DFT results

Compound, Symmetry, System, Method, in-plane ρ0 × λ (⊥ c) [10⁻¹⁶ Ω m²], c-axis resistivity scaling figure of merit (ρ0λ) [10⁻¹⁶ Ω m²], Elastic strain energy [meV per atom], Stress along the uniaxial loading direction (positive for tension) [GPa]
hexagonal molybdenum monoarsenide, "P6̄m2, no. 187", -1% strain applied along the [0001] axis, PBEsol, 13.36, 10.16, 1.427, -3.043